Calculated properties

Si solute at the (10-11)[1-210] STGB in hcp Ru (solute coverage 1.52 atoms/nm²) was studied in r2SCAN (remark: this method missed its lab check), where its strongest-binding-site segregation energy, relative to the most stable site in bulk Ru (negative if bound) equals -0.84 eV.